KMnCl3 in Pm-3m, -1% biaxial strain in the (111) plane / r²SCAN / volume: 24.7 Å³/atom
orthorhombic Al3InP4 in #38 / evGW0@PBEsol / theoretical band gap: 2.03 eV
triclinic Al2Cu4In2S6SeTe in #1, at 1.5 GPa / r²SCAN0 / theoretical band gap: 2.85 eV
trigonal Al2Ba2Se9SnSr in #164 / N12 / density of states within about 0.4 eV of the Fermi level: 0.584 states/eV per atom
Ti6Al2C in Fm-3m / r²SCAN / density of states within about 0.2 eV of the Fermi level: 1.029 states/eV per atom / spin polarisation near the Fermi level: -51.78 % / largest spin moment on one atom: 0.278 μB
Sr3PbCu2O6 in P1, Cm order / r²SCAN / energy relative to the C2 order: 12.40 meV/atom
tetragonal NbSeTa in #99 / HSE06+D3(BJ) (remark: without LO-TO splitting) / top optical phonon: 273 cm-1
orthorhombic B4CoCr4Ni in #47, +2% biaxial strain in the (100) plane, other dimensions held / r²SCAN / mean distance to the nearest neighbour: 1.983 Å / shortest distance from Co to its first shell of neighbours: 2.013 Å / longest distance from Co to its first shell of neighbours: 2.013 Å
rhombohedral Be2Se3Te2Zn3 in #160, at 1 GPa / SOGGA / mean electron mass: 0.13 m_e
HfZrTiNi4As3P in Pm, +1% biaxial strain in the (001) plane / r²SCAN / energy relative to the unstrained cell: 2.272 meV/atom / mean in-plane stress, positive in tension: 2.499 GPa
tetragonal oxygen (O) in #136, at 6 GPa / r²SCAN+D3(BJ) / onset of strong absorption (10 per μm): 5.947 eV / reflectance at 589 nm: 4.770 % / refractive index at 589 nm: 1.559 / extinction coefficient at 589 nm: 0.000 / refractive index at 193 nm: 1.915 / extinction coefficient at 193 nm: 0.620; vs lab value: O2 (solid) at ambient pressure: refractive index = 1.25 (4 K)
trigonal MnSe2Te4W2 in #156 / MS-PBEl (remark: not the ground state; doubtful: it includes the strain energy of another functional's geometry) / energy of formation: -0.17 eV/atom